Calculated properties

* Be₄N₂Se in Fd3̄m: DFT-HSE06 calculated energy band gap 3.9 eV